{"compound": "gaseous AlCl2(OSiMe3)", "system": "name: dichloro(trimethylsiloxo)aluminium", "method": "binary-encounter-Bethe (BEB) theory on G0W0 levels//ωB97X-D3(BJ)", "remark": "not checked against measurements", "electron-impact ionisation rate coefficient for Maxwellian electrons at kT = 2 eV [m³/s]": 3.5e-16, "electron-impact ionisation rate coefficient for Maxwellian electrons at kT = 3 eV [m³/s]": 3.6e-15, "electron-impact ionisation rate coefficient for Maxwellian electrons at kT = 5 eV [m³/s]": 2.8e-14, "electron-impact ionisation rate coefficient for Maxwellian electrons at kT = 10 eV [m³/s]": 1.6e-13}
{"compound": "gaseous RuF2(CO)", "system": "name: carbonyldifluororuthenium", "method": "binary-encounter-Bethe (BEB) theory on G0W0 levels//ωB97X-D3(BJ)", "remark": "not checked against measurements", "electron-impact ionisation rate coefficient for Maxwellian electrons at kT = 2 eV [m³/s]": 1.4e-16, "electron-impact ionisation rate coefficient for Maxwellian electrons at kT = 3 eV [m³/s]": 1.4e-15, "electron-impact ionisation rate coefficient for Maxwellian electrons at kT = 5 eV [m³/s]": 1e-14, "electron-impact ionisation rate coefficient for Maxwellian electrons at kT = 10 eV [m³/s]": 6e-14}
{"compound": "gaseous Mo(NtBu)2(NMe2)", "system": "name: bis(tert-butylimido)(dimethylamido)molybdenum", "method": "binary-encounter-Bethe (BEB) theory on G0W0 levels//ωB97X-D3(BJ)", "remark": "not checked against measurements", "electron-impact ionisation rate coefficient for Maxwellian electrons at kT = 2 eV [m³/s]": 1.7e-15, "electron-impact ionisation rate coefficient for Maxwellian electrons at kT = 3 eV [m³/s]": 1.1e-14, "electron-impact ionisation rate coefficient for Maxwellian electrons at kT = 5 eV [m³/s]": 6.5e-14, "electron-impact ionisation rate coefficient for Maxwellian electrons at kT = 10 eV [m³/s]": 3.2e-13}
{"compound": "gaseous V(NCO)4", "system": "name: tetrakis(isocyanato)vanadium", "method": "binary-encounter-Bethe (BEB) theory on G0W0 levels//ωB97X-D3(BJ)", "remark": "not checked against measurements", "electron-impact ionisation rate coefficient for Maxwellian electrons at kT = 2 eV [m³/s]": 2.6e-16, "electron-impact ionisation rate coefficient for Maxwellian electrons at kT = 3 eV [m³/s]": 2.6e-15, "electron-impact ionisation rate coefficient for Maxwellian electrons at kT = 5 eV [m³/s]": 2e-14, "electron-impact ionisation rate coefficient for Maxwellian electrons at kT = 10 eV [m³/s]": 1.2e-13}
{"compound": "gaseous GaMe", "system": "name: methylgallium", "method": "binary-encounter-Bethe (BEB) theory on G0W0 levels//ωB97X-D3(BJ)", "remark": "not checked against measurements", "electron-impact ionisation rate coefficient for Maxwellian electrons at kT = 2 eV [m³/s]": 5.6e-16, "electron-impact ionisation rate coefficient for Maxwellian electrons at kT = 3 eV [m³/s]": 3.1e-15, "electron-impact ionisation rate coefficient for Maxwellian electrons at kT = 5 eV [m³/s]": 1.5e-14, "electron-impact ionisation rate coefficient for Maxwellian electrons at kT = 10 eV [m³/s]": 6.1e-14}
{"compound": "gaseous PH(OH)", "system": "name: hydrido(hydroxo)phosphorus", "method": "binary-encounter-Bethe (BEB) theory on G0W0 levels//ωB97X-D3(BJ)", "remark": "not checked against measurements", "electron-impact ionisation rate coefficient for Maxwellian electrons at kT = 2 eV [m³/s]": 2.5e-16, "electron-impact ionisation rate coefficient for Maxwellian electrons at kT = 3 eV [m³/s]": 1.7e-15, "electron-impact ionisation rate coefficient for Maxwellian electrons at kT = 5 eV [m³/s]": 9.5e-15, "electron-impact ionisation rate coefficient for Maxwellian electrons at kT = 10 eV [m³/s]": 4.5e-14}
{"compound": "gaseous Ir(acac)(C2H4)", "system": "name: (acetylacetonato)(ethylene)iridium", "method": "binary-encounter-Bethe (BEB) theory on G0W0 levels//ωB97X-D3(BJ)", "remark": "not checked against measurements", "electron-impact ionisation rate coefficient for Maxwellian electrons at kT = 2 eV [m³/s]": 2.2e-15, "electron-impact ionisation rate coefficient for Maxwellian electrons at kT = 3 eV [m³/s]": 1.2e-14, "electron-impact ionisation rate coefficient for Maxwellian electrons at kT = 5 eV [m³/s]": 5.6e-14, "electron-impact ionisation rate coefficient for Maxwellian electrons at kT = 10 eV [m³/s]": 2.4e-13}
{"compound": "gaseous LaCl2(NEt2)", "system": "name: dichloro(diethylamido)lanthanum", "method": "binary-encounter-Bethe (BEB) theory on Hartree-Fock orbitals with an ωB97M-V threshold", "remark": "not checked against measurements", "electron-impact ionisation rate coefficient for Maxwellian electrons at kT = 2 eV [m³/s]": 6.8e-16, "electron-impact ionisation rate coefficient for Maxwellian electrons at kT = 3 eV [m³/s]": 5.2e-15, "electron-impact ionisation rate coefficient for Maxwellian electrons at kT = 5 eV [m³/s]": 3.3e-14, "electron-impact ionisation rate coefficient for Maxwellian electrons at kT = 10 eV [m³/s]": 1.7e-13}
{"compound": "gaseous CuFCl", "system": "name: chlorofluorocopper", "method": "binary-encounter-Bethe (BEB) theory on G0W0 levels//ωB97X-D3(BJ)", "remark": "not checked against measurements", "electron-impact ionisation rate coefficient for Maxwellian electrons at kT = 2 eV [m³/s]": 8.2e-17, "electron-impact ionisation rate coefficient for Maxwellian electrons at kT = 3 eV [m³/s]": 9e-16, "electron-impact ionisation rate coefficient for Maxwellian electrons at kT = 5 eV [m³/s]": 7.1e-15, "electron-impact ionisation rate coefficient for Maxwellian electrons at kT = 10 eV [m³/s]": 4.3e-14}
{"compound": "gaseous ScH3", "system": "name: scandium trihydride", "method": "binary-encounter-Bethe (BEB) theory on G0W0 levels//ωB97X-D3(BJ)", "remark": "not checked against measurements", "electron-impact ionisation rate coefficient for Maxwellian electrons at kT = 2 eV [m³/s]": 3.1e-16, "electron-impact ionisation rate coefficient for Maxwellian electrons at kT = 3 eV [m³/s]": 2.3e-15, "electron-impact ionisation rate coefficient for Maxwellian electrons at kT = 5 eV [m³/s]": 1.3e-14, "electron-impact ionisation rate coefficient for Maxwellian electrons at kT = 10 eV [m³/s]": 5.4e-14}
{"compound": "gaseous BF3(OH2)", "system": "name: aquatrifluoroboron", "method": "binary-encounter-Bethe (BEB) theory on G0W0 levels//ωB97X-D3(BJ)", "remark": "not checked against measurements", "electron-impact ionisation rate coefficient for Maxwellian electrons at kT = 2 eV [m³/s]": 1.7e-17, "electron-impact ionisation rate coefficient for Maxwellian electrons at kT = 3 eV [m³/s]": 3e-16, "electron-impact ionisation rate coefficient for Maxwellian electrons at kT = 5 eV [m³/s]": 3.6e-15, "electron-impact ionisation rate coefficient for Maxwellian electrons at kT = 10 eV [m³/s]": 3e-14}
{"compound": "gaseous IrFCl2", "system": "name: dichlorofluoroiridium", "method": "binary-encounter-Bethe (BEB) theory on G0W0 levels//ωB97X-D3(BJ)", "remark": "not checked against measurements", "electron-impact ionisation rate coefficient for Maxwellian electrons at kT = 2 eV [m³/s]": 2.8e-16, "electron-impact ionisation rate coefficient for Maxwellian electrons at kT = 3 eV [m³/s]": 2.5e-15, "electron-impact ionisation rate coefficient for Maxwellian electrons at kT = 5 eV [m³/s]": 1.7e-14, "electron-impact ionisation rate coefficient for Maxwellian electrons at kT = 10 eV [m³/s]": 9.1e-14}
{"compound": "gaseous PCl2(OSiMe3)", "system": "name: dichloro(trimethylsiloxy)phosphine", "method": "binary-encounter-Bethe (BEB) theory on G0W0 levels//ωB97X-D3(BJ)", "remark": "not checked against measurements", "electron-impact ionisation rate coefficient for Maxwellian electrons at kT = 2 eV [m³/s]": 4.5e-16, "electron-impact ionisation rate coefficient for Maxwellian electrons at kT = 3 eV [m³/s]": 4.2e-15, "electron-impact ionisation rate coefficient for Maxwellian electrons at kT = 5 eV [m³/s]": 3e-14, "electron-impact ionisation rate coefficient for Maxwellian electrons at kT = 10 eV [m³/s]": 1.7e-13}
{"compound": "gaseous SiF3(OtBu)", "system": "name: (tert-butoxy)trifluorosilane", "method": "binary-encounter-Bethe (BEB) theory on G0W0 levels//ωB97X-D3(BJ)", "remark": "not checked against measurements", "electron-impact ionisation rate coefficient for Maxwellian electrons at kT = 2 eV [m³/s]": 1.2e-16, "electron-impact ionisation rate coefficient for Maxwellian electrons at kT = 3 eV [m³/s]": 1.5e-15, "electron-impact ionisation rate coefficient for Maxwellian electrons at kT = 5 eV [m³/s]": 1.4e-14, "electron-impact ionisation rate coefficient for Maxwellian electrons at kT = 10 eV [m³/s]": 9.3e-14}
{"compound": "gaseous Ta(SH)", "system": "name: (sulfanyl)tantalum", "method": "binary-encounter-Bethe (BEB) theory on G0W0 levels//ωB97X-D3(BJ)", "remark": "not checked against measurements; a ground state's spin is unsure", "electron-impact ionisation rate coefficient for Maxwellian electrons at kT = 2 eV [m³/s]": 1.8e-15, "electron-impact ionisation rate coefficient for Maxwellian electrons at kT = 3 eV [m³/s]": 8.7e-15, "electron-impact ionisation rate coefficient for Maxwellian electrons at kT = 5 eV [m³/s]": 3.6e-14, "electron-impact ionisation rate coefficient for Maxwellian electrons at kT = 10 eV [m³/s]": 1.3e-13}
{"compound": "gaseous GaBr3(C2H4)", "system": "name: tribromo(ethylene)gallium", "method": "binary-encounter-Bethe (BEB) theory on G0W0 levels//ωB97X-D3(BJ)", "remark": "not checked against measurements", "electron-impact ionisation rate coefficient for Maxwellian electrons at kT = 2 eV [m³/s]": 6.3e-16, "electron-impact ionisation rate coefficient for Maxwellian electrons at kT = 3 eV [m³/s]": 5.3e-15, "electron-impact ionisation rate coefficient for Maxwellian electrons at kT = 5 eV [m³/s]": 3.3e-14, "electron-impact ionisation rate coefficient for Maxwellian electrons at kT = 10 eV [m³/s]": 1.6e-13}